Calculated properties

As on In's site in wurtzite InN (P63mc) (charge +2, no free-carrier scattering, 1e20 defects/cm³, averaged over directions) was studied in PBEsol (partly with r2SCAN force constants) + T-matrix and Boltzmann transport (remark: the same calculation in r2SCAN missed its lab check on dopants that give free carriers; the defect's scattering is probably a little low; the host's gap nearly or wholly closes in this functional), where its phononic thermal conductivity kph at 200 K equals 91.5 W/(m K), its phononic thermal conductivity kph at 400 K equals 46.5 W/(m K) and its phononic thermal conductivity kph at 600 K equals 31.6 W/(m K).

CH3N(CH3)CCH2 on the mixed aluminum/nickel-terminated NiAl (110) surface was studied in optB88-vdW//rev-vdW-DF2 (remark: the same calculation in rev-vdW-DF2 missed its lab check), where its reaction energy to form it from the gases CH4, NH3 and H2 equals 3.80 eV.

Within binary-encounter-Bethe (BEB) theory on Hartree-Fock orbitals with an ωB97M-V threshold, gaseous InMe2(NC4H8) (name: dimethyl(pyrrolidino)indium) (remark: not checked against measurements) is found to have a maximum total electron-impact ionization cross section of 22.6 Å² and an electron energy at the ionization cross section maximum of 75 eV.

The Sn_Se defect in monoclinic As2Se3 (4e position, CN = 2 (As), average neighbour distance 2.41 Å) was studied in r2SCAN+rVV10 with HSE06 band edges (remark: a charge may not be stable), where its ZPL energy for electron capture by the +1 charge state equals 1.25 eV, its relaxation energy for electron capture in charge state +1 equals 0.18 eV, its mean phonon energy Eph for capture of an electron by the +1 charge state equals 16 meV, its lower bound on the Huang–Rhys factor S for electron capture in charge state +1 equals 11.0, its classical nonradiative multiphonon (NMP) barrier for electron capture in charge state +1 equals 1.61 eV and its emission FWHM at 300 K for electron capture in charge state +1 equals 0.23 eV.

The reaction H2(g) → H* + H* (dissociative adsorption; H goes to the N rest atom and H to the Ga adatom) at an adatom and the nearest rest atom (bare Ga and bare N) on clean GaN(000-1)-(2×2) surface with Ga adatoms (in-plane supercell area 1.05 nm²) was studied in HSE06-D3(BJ)//r2SCAN+rVV10 (remark: not checked against measurements), where its pre-reaction adsorption energy, negative when bound equals -0.14 eV and its ΔE_rxn from the separated reactants to the product equals -3.08 eV.

Within rev-vdW-DF2, the (0001) face of titanium with one silicon atom incorporated substitutionally in its first atomic layer (remark: this method missed its lab check on pure metals; magnetic, but relaxed without spin) is found to have an E_f(Si_Ti) with respect to solid Si and Ti of -2.07 eV and an energy of segregation from the corresponding site 4.5 Å deep to this site (negative if favorable) of -0.32 eV.

interstitial H in the Ru(0001) subsurface (least strongly bound atom of the H adlayer (15.7 nm⁻², 9 per cell), lowest-energy site at a depth of 2.15 to 4.3 Å, other adatoms remaining on the surface) was studied in rev-vdW-DF2, where its signed vertical distance of H above the clean slab's top atoms equals -3.14 Å, its shortest H–Ru distance equals 1.92 Å, its r(H···H) to the closest other H in the layer equals 4.26 Å and its Bader net atomic charge Q(H) equals -0.18 e.

Within B2GP-PLYP-D3(BJ)//ωB97X-D3(BJ), the gas-phase dissociative ionization e⁻ + ZnMe(CH2Ph) → Zn(CH2Ph)⁺ + CH3 + 2 e⁻ (remark: not checked against measurements) is found to have a 0 K thermochemical threshold energy of 9.62 eV.

Within LAK on r2SCAN geometries, a Ga atom (bonded to 5 O; 3.81 Å from the defect) at interstitial H (charge +1; as a hydroxyl; nearest metals Ga at 2.3 Å, Zn at 2.5 Å, Ga at 2.5 Å, Ga at 2.5 Å and Zn at 2.8 Å) in amorphous In-Ga-Zn oxide (In:Ga:Zn = 1:4:1) (remark: such values missed their lab check; a learned potential made the glass) is found to have a ⁷¹Ga C_Q of 9.1 MHz.

benzotriazole adsorbed on amorphous Al2O3 with 7.2 OH per nm² (not dissociated, surface concentration 0.90E14 cm-2) was studied in r2SCAN+rVV10 (remark: one small patch, and a learned potential made the glass; the surface is metastable, as it has a lower form), where its minimum N-Al distance between adsorbate N and surface Al equals 2.11 Å, its shortest N-H···O hydrogen bond length, from adsorbate H to acceptor O equals 1.54 Å, its largest change in N-H bond length on adsorption equals 0.079 Å and its largest change in d(N–N) from the free to the adsorbed molecule equals -0.042 Å.

Within r2SCAN ΔSCF on r2SCAN+rVV10 geometries, a surface Ti atom (bonded to H and 7 Si, and to C and Ga of the adsorbate; level with the adsorbate-free surface's top heavy atom) beside reacted GaEt3 (split into C4H10Ga (on Si and Ti) and C2H5 (on Si and Ti)) on clean C54-TiSi2(001) (adsorbate coverage of 0.64 per nm²) (remark: its lab check passed, but had no case like this; the thin slab distorts; the surface is metastable, as it has a lower form; other products may be lower) is found to have an EB(Ti 2p3/2) − EB(substrate Ti 2p3/2) of 0.48 eV, a Ti 2p3/2 initial-state shift vs. the substrate line of 0.85 eV and a final-state (screening) contribution to the Ti 2p3/2 binding energy shift from the substrate line of -0.37 eV.

Within HSE06 hybrid DFT, the (P_Si–H_i) defect complex in β-Si3N4 (net spin moment: 0 μB for charge 0, 1 μB for charge -1) (remark: it has rearranged away from the named sites; one charge is never the lowest (negative U); from an extrapolated curve; such barriers missed their lab check, and real ones can be far lower) is found to have a classical electron trapping barrier from configuration-coordinate potential energy curves, defect charge 0 before capture of 0.05 eV, an activation barrier for capture of an electron at charge 0, Marcus model of 0.05 eV and a Marcus barrier height for hole trapping at the defect with charge -1 of 0.89 eV.

Ga on In's site next to a vacancy of O in bixbyite In2O3 (Ia-3) (charge +2, on the In site with 6 O at 2.13 to 2.23 Å) was studied in r2SCAN meta-GGA, where its Bader partial charge q on one oxygen atom lying 3.3 Å from the defect center equals -1.27 e, its 2-atom average of the O net atomic charge (Bader) at 3.4 Å from the defect center equals -1.28 e, its Bader partial charge q on one oxygen atom lying 3.8 Å from the defect center equals -1.28 e, its 2-atom average of the O net atomic charge (Bader) at 4.3 Å from the defect center equals -1.28 e and its Bader partial charge q on one indium atom lying 4.3 Å from the defect center equals 1.94 e.

a free-standing (-101) film of 16 cation layers cut from monoclinic (P21/c) Hf0.5Zr0.5O2 (Hf and Zr in alternate planes, bare) was studied in r2SCAN+rVV10 (remark: not checked against measurements), where its average bond length of 2-fold coordinated surface O equals 2.01 Å, its average Bader charge on surface O atoms bonded to 2 cations equals -1.27 e, its average bond length of 3-fold coordinated surface O equals 2.11 Å and its average Bader charge on surface O atoms bonded to 3 cations equals -1.31 e.

Within ωB97M-V/SMD//B3LYP-D4, acidic Si–N hydrolysis (cluster: Si(NH2)3-NHCH3, model for: SiCN, etchant: aq. H3O⁺) (1 M etchant, 3 more waters treated explicitly, associative channel) (remark: this method missed its lab check) is found to have a free energy of the product complex with respect to the isolated reactants at 25 °C of -132.3 kJ mol⁻¹.

Within RPBE, complex of one Al atom on an Cu site and one Cu vacancy in CuAl2 (I4/mcm, No. 140) (remark: not checked against measurements) is found to have a binding energy Eb for Cu vacancy and Al on Cu's site (energy released on pairing) of 0.05 eV.

Within r2SCAN on HSE06 geometries, the Co_Si defect in 4H-SiC (4H polytype, charge -2, spin 3/2, on the hexagonal site of Si, about C3v symmetry, nucleus: Si with 4 C at 1.82 to 1.91 Å, 3.07 Å from the atom with the most spin, mean of 6 alike) is found to have a net spin within the atom's Voronoi cell of 0.016 electrons.

An In atom (bonded to 5 O; 3.00 Å from the defect) at interstitial H (charge -1; as H on metal; nearest metals Ga at 1.5 Å, In at 3.0 Å, Ga at 3.2 Å, Ga at 3.4 Å and Ga at 3.5 Å) in low-density a-InGaZnO4 model with ρ = 4.75 g·cm⁻³ was studied in r2SCAN meta-GGA (remark: such values missed their lab check, which had only other elements; a learned potential made the glass; usually not the lowest form at this charge), where its indium-115 quadrupolar coupling C_Q equals 227 MHz and its quadrupole asymmetry parameter η equals 0.81.

A vacancy of O in alpha-quartz SiO2 (P3221) (charge -1, spin 1/2, about C1 symmetry, nucleus: O with 2 Si at 1.61 Å, 3.88 Å from the atom with the most spin) was studied in DD-PBE0 on HSE06 geometries (remark: a lower, rearranged state exists), where its ¹⁷O isotropic hyperfine coupling constant equals -4.62 MHz, its ¹⁷O anisotropic hfi parameter (A∥ − a)/2 equals -0.48 MHz, its quadrupolar coupling constant χ of oxygen-17 equals -5.65 MHz and its net spin within the atom's Voronoi cell equals 0.014 electrons.

Within HSE06 on r2SCAN geometries, an O atom (neighbours In at 2.11 Å (which has 4 O), In at 2.11 Å (6 O), In at 2.12 Å (6 O); 2.83 Å from the defect) at an O vacancy holding one H (charge -1; as H on metal; the missing O was bonded to 2 In and 1 Ga; nearest metals In at 1.8 Å, In at 2.1 Å, Ga at 2.1 Å, In at 3.7 Å and Ga at 3.7 Å) in a-In-Ga-O (cation ratio In:Ga = 1:1) (remark: such values missed their lab check; a learned potential made the glass; metals trap two of the electrons, and in HSE06 such forms are almost never as stable as charge +1) is found to have a C_Q (e²qQ/h) of ¹⁷O of 4.66 MHz and a quadrupole asymmetry parameter η of 0.57.

the aqueous conversion of [Cu(C3H3O4)(H2O)4]⁺ (square pyramidal, doublet, ligand bound by 1 carboxyl O, protonated at carboxyl O) to [Cu(C3H3O4)(H2O)3]⁺ (square pyramidal, doublet, ligand bound by 2 carboxyl O, protonated at carboxyl O) (balanced by liquid water; ligand, in any protonation state: malonate) was studied in LC-ωPBE-D3(BJ)/SMD//B3LYP-D4 with no outer waters (remark: not checked against measurements), where its standard Gibbs free energy change at 25 °C equals -6.7 kJ mol⁻¹.

Ba on Ga's site in β-Ga2O3 (C2/m) (on the 4i site with 4 O neighbours at a mean 1.85 Å, with the pure elements as reservoirs) was studied in r2SCAN with HSE06 band edges (remark: not converged with the cell's size; not checked against measurements), where its formation energy ΔEf with the Fermi level at the center of the bandgap equals 3.24 eV and its preferred defect charge q with the electron chemical potential at mid-gap equals -1 e.

SiCl2F adsorbed on Ni-terminated δ-Ni2Si(100) (axes b < a < c) was studied in rev-vdW-DF2, where its nearest surface Ni distance from adsorbate Si equals 2.17 Å, its nearest surface Ni distance from adsorbate Cl equals 2.31 Å, its r(F–Si) within the adsorbate equals 1.61 Å and its d_max(Si-Cl) within the adsorbate equals 2.21 Å.

the removal of one chlorine atom from an isolated TaCl3I molecule to leave TaCl2I was studied in PBE0-D3(BJ)//ωB97X-D3(BJ) (remark: not checked against measurements; a ground state's spin is unsure), where its bond dissociation energy at 0 K equals 4.44 eV.